Computed values

Q: What does r²SCAN give for tetragonal indium gallium antimonide (InGa2Sb3) (space group I-4m2)?
A: The V/N is 30.9 Å³ per atom.

Q: What does GGA-PBEsol give for monoclinic ordered InSb0.6As0.4 (space group C2)?
A: The V/N is 31.9 Å³ per atom.